First-principles data

Compound & Space group & System & Functional & Result \\
\hline
Mg3ScZn8 & P3m1 & neutral Mg-on-Zn antisite (site 2 of 4), 36-atom cell & r2SCAN & mean density of states in a window of roughly ±0.4 eV centred on EF 0.330 states/eV per atom \\
tetragonal calcium rhodium aluminum silicide Ca2Rh4AlSi3 & P-4m2 & point defect v_Si^{0} (5-fold site), 40-atom cell & PBEsol & mean density of states in a window of roughly ±0.4 eV centred on EF 0.416 states/eV per atom \\
monoclinic Cu2GeSTe2 & Cm & - & optPBE-vdW & mean density of states in a window of roughly ±0.4 eV centred on EF 0.316 states/eV per atom \\
trigonal Ir3Sc3Ge2Si & P31m & point defect Cu_Ir, 1 in 9 & optB86b-vdW & mean density of states in a window of roughly ±0.4 eV centred on EF 0.392 states/eV per atom \\
rhombohedral Co-Pd-Ni compound Co2PdNi2 & R3m & - & optB86b-vdW & mean density of states in a window of roughly ±0.4 eV centred on EF 1.238 states/eV per atom; spin polarization near EF -66.33 %; maximum site-projected spin moment 1.736 μB \\
trigonal Mg-Rh-Ag compound Mg4Rh2Ag3 & P-3m1 & point defect Ag_Rh^{0}, 36-atom cell & PBEsol & mean density of states in a window of roughly ±0.4 eV centred on EF 0.319 states/eV per atom \\
ZrTaSe2Te2 & P-3m1 & neutral Ta-on-Te antisite, 24-atom cell & r2SCAN-L & mean density of states in a window of roughly ±0.4 eV centred on EF 0.455 states/eV per atom \\
tetragonal barium silver germanide BaAg2Ge2 & I4/mmm & point defect Ga_Ge, 25% Ga & PBEsol & mean density of states in a window of roughly ±0.4 eV centred on EF 0.392 states/eV per atom \\
cubic magnesium rhodium carbide Mg2Rh6C & Fm-3m & point defect B_C, 1 in 4 & HSE06 & mean density of states in a window of roughly ±0.4 eV centred on EF 0.514 states/eV per atom \\
RuNiCu8Al2 & P3m1 & - & optPBE-vdW & mean density of states in a window of roughly ±0.4 eV centred on EF 0.583 states/eV per atom \\
monoclinic Sc5GeSe3S2 & Cm & - & LDA & mean density of states in a window of roughly ±0.4 eV centred on EF 0.239 states/eV per atom \\
monoclinic Mo5Ti5Ge3Si3 & Cm & point defect Zr_Ti (next to 2 Ge, 2 Mo, 3 Si and 4 Ti), 1 in 10 & r2SCAN & mean density of states in a window of roughly ±0.4 eV centred on EF 0.531 states/eV per atom \\